[r2SCAN+rVV10] CoMn2S3 in Cm: total magnetic moment per atom = 0.00 μB per atom
[OFR2] Mn2Au in I4/mmm: total magnetic moment per atom = 0.00 μB per atom
[r2SCAN] Eu1 S6 Ta2 in C2/c, No. 15 (remark: the magnetic order is undecided): total magnetic moment per atom = 0.00 μB per atom
[r2SCAN] La2 O6 Ru1 Y1 in P2_1/c, No. 14 (remark: the magnetic order is undecided): total magnetic moment per atom = 0.10 μB per atom